A thin film exposing the (100) face of BiInSn (~9 Å thick) was studied in rev-vdW-DF2 (remark: doubtful), where its density of states within about 0.2 eV of the Fermi level equals 0.511 states/eV per atom.